DFT results

| Compound | System | Theory | Remark | Result |
|---|---|---|---|---|
| SiC/Ru(0001) interface with hcp Ru and a thin melt-quenched SiC layer | 43 atoms/nm² layer, averaged over 2 samples, 101 Å² surface cell | r²SCAN | a learned potential made the layer | average Ru–C bond length between deposited atoms and the substrate 2.31 Å; average Ru–Si bond length between deposited atoms and the substrate 2.46 Å |
| CsCl-type RuSi(110) with one C adatom per surface cell | A = 96 Å² per surface cell | r²SCAN | - | average Ru–C bond length between deposited atoms and the substrate 2.20 Å; average Si–C bond length between deposited atoms and the substrate 1.81 Å |